Crystal; System; Functional; Remark; Result
bare (0001) face of ruthenium; "reaction HfCpCl3 → Hf(C5H5)Cl2* + Cl* (HfCpCl3 = trichloro(cyclopentadienyl)hafnium) at a full inhibitor layer of aniline (bound by aniline → C6H6N* + ½ H2; 1.9 per nm²), less one molecule per cell,, 1.57 nm² cell"; optB88-vdW//r2SCAN+rVV10; "not checked against measurements; an unconfirmed saddle"; "apparent activation energy relative to the separated reactants -2.27 eV; shift of the transition-state energy by the inhibitor, inhibited less uninhibited surface, each at its best site 0.01 eV"
cleavage of adsorbed cyclo[CH(SiCl2)CHCHCHCH] into adsorbed cyclopentadienyl and adsorbed SiCl2 on the Si-terminated NiSi2(111) surface; -; RPBE//rev-vdW-DF2; not checked against measurements; energy of reaction with all species adsorbed separately 0.37 eV
bare monoclinic HfO2(-111); one impact of a neutral 25 eV He atom, incident along the normal, aimed at a point 0.1 Å from the highest Hf atom, on a line that passes 1.69 Å from O at the top and 0.10 Å from Hf 0.9 Å below the top, slab at 0 K, depths below the host's highest atom, negative above it; r2SCAN molecular dynamics; one trajectory, not a mean; "slab kinetic energy at 0.4 fs 0.00 eV; slab kinetic energy at 2.2 fs 0.00 eV; slab kinetic energy at 4.1 fs 0.00 eV; slab kinetic energy at 6 fs 0.00 eV; slab kinetic energy at 8.9 fs 0.59 eV; slab kinetic energy at 11.4 fs 2.02 eV"
Si36N22C28H54 model of a-SiCN:H at 39 at% H; one NH3 molecule, at one cell's lowest site, centred 2.35 Å from the nearest atom of the undisturbed glass, closest contact N to H 2.24 Å, at rest; r2SCAN+rVV10; the glass is a bond-switching model; "harmonic vibrational frequency of the guest's highest mode with the glass atoms frozen 3550 cm⁻¹; harmonic wavenumber ν̃ of the 2nd highest guest mode in a rigid glass matrix 3540 cm⁻¹; harmonic vibrational frequency of the guest's 3rd highest mode with the glass atoms frozen 3420 cm⁻¹; rigid-host harmonic frequency ω of guest mode 4 (in descending order of frequency) 1640 cm⁻¹; rigid-host harmonic frequency ω of guest mode 5 (in descending order of frequency) 1630 cm⁻¹; rigid-host harmonic frequency ω of guest mode 6 (in descending order of frequency) 1070 cm⁻¹"